DFT results

Within PBE+D3(BJ), a nanosheet of Sb$_4$S$_3$Se$_3$ in Pmn2$_1$ (1-layer-thick film) is found to have an energy of cleavage of 0.59 J m⁻².